Simulation summary

PET-OMat-S (machine-learned potential) gives NiAgAu<sub>2</sub>In<sub>2</sub> (P3m1) an elastic constant C11 of 101.8 GPa, an elastic constant C12 of 111.3 GPa, an elastic constant C13 of 59.51 GPa, an elastic constant C33 of 84.73 GPa and an elastic constant C44 of 5.29 GPa. DFT (r2SCAN) gives LiNbPt2 (P4/mmm) a density of 14.08 g/cm³, a mean distance to the nearest neighbour of 2.629 Å, a lattice constant a of 2.885 Å, a lattice constant c of 6.944 Å and a mean distance from the Li site to its 12 nearest neighbours of 2.680 Å.